{"formula": "theta-CuGa₂", "case": "-2.25% isotropic strain within the (001) plane", "xc": "PBEsol", "remark": "doubtful", "strain energy [meV per atom]": 8.380}
{"formula": "ordered Si₁.₅Ge₀.₅C", "sg": "#156", "xc": "PET-OMat-S (machine-learned potential)", "bulk modulus B0 [GPa]": 134}